Computed values

[an index that was given by hand] delta-SnAu (No. 194), gap: HSE06 (remark: with an index that was given by hand): best focus (BF) difference between two pitches on the photomask = 7.2 nm, layer thickness d (OD = 3, λ = 193 nm) = 62 nm, photomask dense-line image contrast = 95.8 %, optical constant n of the film at a wavelength of 193 nm = 1.60, film extinction coefficient at 193 nm = 1.75
[Boltzmann equation in r2SCAN+D4] orthorhombic silicon monosulfide (No. 36): fraction of the phonon thermal conductivity carried by interband tunneling at room temperature (r2SCAN BTE) = 1.00 %, isotropic average of the lattice thermal conductivity tensor at room temperature (Boltzmann transport, r2SCAN meta-GGA) = 10.43 W/m-K, mean relative phonon linewidth at room temperature (dispersion-corrected r2SCAN) = 2.9 %, lattice thermal conductivity along the least conductive direction at room temperature (dispersion-corrected r2SCAN) = 0.98 W/m-K, ratio of largest to smallest principal lattice thermal conductivity at room temperature from the phonon Boltzmann equation at the r²SCAN level = 16.64
[Boltzmann equation in r2SCAN+rVV10] tetragonal Sn2CuIrRhZr2Li (No. 115): fraction of the phonon thermal conductivity carried by interband tunneling at room temperature (r2SCAN BTE) = 15.12 %, mean ratio of phonon line width to phonon frequency at room temperature (DFT-BTE, r2SCAN) = 4.56 %
[r2SCAN] monoclinic Si3P4 (No. 12): ρ = 2.10 g/cc, energy relative to competing phases = 48 meV per atom, cohesive energy = 4.06 eV atom⁻¹